formula	symmetry	functional	theoretical E_g (direct) [eV]
SrGaSiH	P3m1	HSE06	1.759